Simulation summary

formula	symmetry	case	theory	result
M'-terbium orthotantalate	-	at 300 K	r2SCAN meta-GGA	κ_lat (a axis) 8.1 W/mK; lattice thermal conductivity along the b axis 5.3 W/mK; c-axis phonon thermal conductivity kph 8.2 W/mK
Cs2PdAs2	Cmcm	at 300 K	r²SCAN+rVV10	lattice thermal conductivity (kL) 0.70 W/mK; lattice thermal conductivity without isotope scattering 0.71 W/mK; κL at 100 nm grain size 0.60 W/mK; phonon thermal diffusivity 0.58 mm²/s; heat capacity at constant volume (Cv) 1.21 MJ/(m³ K); heat-capacity-weighted anharmonic linewidth (% of frequency) 3.1